We ran r²SCAN on Ag4Zn (space group C2/m) and found that its reflectance (450 nm) is 79 %, its reflectance (550 nm) is 91 %, its reflectance (633 nm) is 93 % and its reflectance (650 nm) is 93 %.
When Ca2Pt7Al12 (space group P-6) is calculated with r²SCAN, the reflectance (450 nm) is 48 %, the reflectance (550 nm) is 55 %, the reflectance (633 nm) is 60 % and the reflectance (650 nm) is 60 %.
We ran r²SCAN on SrScAu (space group P4/nmm) and found that its reflectance (450 nm) is 47 %, its reflectance (550 nm) is 46 %, its reflectance (633 nm) is 49 % and its reflectance (650 nm) is 49 %.
We ran r²SCAN on Ca5Mg4Ag (space group P4/mmm) and found that its reflectance (450 nm) is 57 %, its reflectance (550 nm) is 56 %, its reflectance (633 nm) is 59 % and its reflectance (650 nm) is 60 %.